monoclinic HfO$_2$($\bar{1}$11) with a hydroxylated surface of 2.3 μ1-OH and 2.3 bridging OH per nm², in which 3.1 OH per nm² were replaced by Br, recoil ejection of HfBr from the surface, 23.82 eV recoil along the outward surface normal applied to HfBr as a unit, bridging ligands included, 5 Hf-O, 1 Hf-Br and 1 Br-Hf surface bonds, Hf 2.05 Å beneath the topmost atom, 1.31 nm² supercell, T = 0 K, single MD trajectory by r2SCAN molecular dynamics => HfBr$_2$O exit angle relative to the normal as it clears the surface 47 degrees, in-plane COM kinetic energy of the outgoing HfBr$_2$O as it escapes the surface 1.36 eV, rovibrational kinetic energy of HfBr$_2$O as it clears the surface 3.45 eV, E$_{kin}$ of the slab at the instant the ejected HfBr$_2$O clears the surface 4.33 eV, max atomic displacement (slab atoms, at the time of HfBr$_2$O escape) 1.10 Å